Computed values

## K2Pb2O3 (space group I213)
HSE06 results
theoretical energy gap: 2.34 eV

## Ba2MgPuS5 (space group Cmc21)
r2SCAN+rVV10 shifted to the HSE06 gap results
theoretical excess of the optical onset over the energy gap: 0.07 eV
lowest photon energy with direct absorption coefficient α_dir ≥ 10 μm⁻¹: 2.64 eV
direct optical absorption coefficient α at λ = 589 nm: 8.5 per μm
theoretical maximum power conversion efficiency of a 0.5 μm thick solar cell from direct absorption: 27.7 %

## Ta2VS6 (space group C2/m)
r2SCAN+rVV10 results
theoretical band-gap energy (incl. SOC): 0.00 eV

## Cr4GaAl (space group P4/mmm)
r²SCAN results
ω_p: 1.32 eV
root-mean-square Fermi velocity: 2.28 ×10⁵ m/s
ρλ: 76.3 ×10⁻¹⁶ Ω m²
lowest free-carrier plasma energy: 0.72 eV
maximum Drude plasma frequency: 1.54 eV
ρλ product along the best axis: 58.4 ×10⁻¹⁶ Ω m²

## LiMnF4 (space group P21/c)
r2SCAN+U results
B_0: 64 GPa

## Fe6OF11 (space group Amm2)
HSE06 results
theoretical energy gap: 1.03 eV

## ordered AgTe0.5S1.5 (space group C2/c)
r²SCAN results
4d orbital population per Ag atom (occupied states): 9.8
centroid of the occupied Ag 4d PDOS (E_F = 0): -3.70 eV
5s orbital population per Te atom (occupied states): 1.9
centroid of the occupied Te 5s PDOS (E_F = 0): -12.34 eV
5p orbital population per Te atom (occupied states): 3.2
3p orbital population per S atom (occupied states): 4.7

## IrAuSn2 (space group P-3m1)
r²SCAN results
hyperbolic window width: 0.00 eV
mean ε2 over 800–2500 nm (interband only, no Drude term): 20

## chalcopyrite silver indium telluride
r2SCAN+rVV10 shifted to the HSE06 gap results
zero-frequency electronic refractive index: 3.01
high-frequency dielectric constant: 9.04
589 nm refractive index: 3.57
birefringence Δn at long wavelengths: 0.008
refractive-index anisotropy at 589 nm: 0.032
lowest photon energy with direct absorption coefficient α_dir ≥ 1 μm⁻¹: 1.09 eV
experiment: refractive index = 3.4 (chalcopyrite), electronic permittivity = 11.9 (298 K)

## MgZr(BO3)2 (space group R-3)
r²SCAN results
band gap pressure coefficient: 14.9 meV/GPa
theoretical dE_g/d ln V: -2.16 eV
theoretical hydrostatic deformation potential of the lowest direct gap (dE/d ln V): -2.80 eV
B: 145 GPa

## Na3LiPb2O6 (space group C2/m)
r²SCAN results
principal EFG component V_zz at the Li site: 0.019 ×10²¹ V/m²
electric field gradient asymmetry η at the lithium nucleus: 0.59
Li NQCC (absolute value): 0.018 MHz
highest-frequency Li NQR line: 0.010 MHz
principal EFG component V_zz at the Pb site: 7.20 ×10²¹ V/m²
electric field gradient asymmetry η at the lead nucleus: 0.19

## MgSb2Se4 (space group Cmc21)
r2SCAN+rVV10 results
m*_DOS (electrons): 1.1 m_e
N_C (300 K): 3e+19 per cm³
energy distance from the lowest conduction band to the next: 0.00 eV
hole effective mass: 1.0 m_e
valence-band density-of-states effective mass: 1.4 m_e
valence band effective density of states N_v at room temperature: 4.4e+19 per cm³

## Mn2Cu5Au5 (space group C2/m)
r²SCAN results
average Bader charge of Mn: 0.97 e
average Bader charge of Cu: 0.19 e
average Bader charge of Au: -0.58 e

## MnIn2SnCl6 (space group R-3)
r2SCAN+U+rVV10 results
3d orbital population per Mn atom (occupied states): 5.2
occupied Mn 3d band center relative to the valence band maximum: -3.36 eV
5s orbital population per In atom (occupied states): 2.0
occupied In 5s band center relative to the valence band maximum: -2.11 eV
5p orbital population per In atom (occupied states): 0.7
5s orbital population per Sn atom (occupied states): 1.9

## AlNpF6 (space group Fm-3m)
r2SCAN+U results
3p orbital population per Al atom (occupied states): 0.5
occupied Al 3p band center relative to the valence band maximum: -7.44 eV
6d orbital population per Np atom (occupied states): 0.8
occupied Np 6d band center relative to the valence band maximum: -6.52 eV
5f orbital population per Np atom (occupied states): 4.2
occupied Np 5f band center relative to the valence band maximum: -0.26 eV

## HfFe4Ge6 (space group I-42m)
r²SCAN results
cell volume per atom: 14.7 Å^3/atom